compound & case & functional & remark & ¹⁷O QCC (C_Q) [MHz] \\
\hline
amorphous InGaZnO4 with a low mass density of 5.53 g cm⁻³ & O atom (bonded to 1 In and 2 Ga at 1.82 to 2.18 Å), melt-quench model no. 1, without defects & LAK on r2SCAN geometries & such values missed their lab check; a learned potential made the glass & 4.58 \\